r2SCAN gives Y5Sc3In4N12 (No. 119) a harmonic mean of the directional hole effective masses of 0.367 m_0 and an energy of mixing ΔE_mix (reference states: Sc2InN3 and Y2InN3, both in space group P4/mmm) of 28.69 meV per atom. PBE gives Mg3Cd3S3Te2Se (P31m) a harmonic mean of the directional hole effective masses of 0.459 m_0, an arithmetic mean of the Voigt and Reuss shear moduli of 14.86 GPa, an E_Hill of 40.10 GPa, a highest Γ-point phonon frequency of the simulation cell of 329.2 cm-1 and an energy of mixing ΔE_mix (reference states: MgCdSTe and MgCdSSe, both in space group P3m1) of -1.295 meV per atom.